{"formula": "a free-standing (010) film of 6 cation layers cut from monoclinic (P21/c) HfO2", "case": "with 1 HCl taken up on each face per 26 Å² cell", "xc": "LDA on r2SCAN+rVV10 geometries", "remark": "not checked against measurements; sensitive to the arrangement of H", "magnitude of the vacuum potential step across the slab [eV]": 0.00}
{"formula": "free-standing (201) slab of antipolar orthorhombic (Pbca) ZrO₂ with 8 cation layers", "case": "indexed on a 10.1 × 5.3 × 5.1 Å cell, with 3 H2O taken up on each face per 75 Å² cell", "xc": "r2SCAN+rVV10", "remark": "not checked against measurements; sensitive to the arrangement of H", "magnitude of the vacuum potential step across the slab [eV]": 0.00, "IP − IP_bare (each from the bulk valence band edge and averaged over both faces) [eV]": 0.39}
{"formula": "a free-standing (101) film of 5 cation layers cut from tetragonal (P42/nmc) Hf0.5Zr0.5O2", "case": "indexed on a 3.6 × 3.6 × 5.2 Å cell, Hf and Zr in alternate planes, with 1 HCl taken up on each face per 45 Å² cell", "xc": "PBEsol on r2SCAN+rVV10 geometries", "remark": "not checked against measurements; sensitive to the arrangement of H", "magnitude of the vacuum potential step across the slab [eV]": 0.02}
{"formula": "8-cation-layer unsupported (100) slab of anatase TiO₂ (space group I41/amd)", "case": "2×1 cell, with 7 HF taken up on each face per 72 Å² cell", "xc": "r2SCAN+rVV10", "remark": "not checked against measurements; some molecules are loosely bound and turn easily; sensitive to the arrangement of H", "magnitude of the vacuum potential step across the slab [eV]": 0.00, "IP − IP_bare (each from the bulk valence band edge and averaged over both faces) [eV]": 1.06}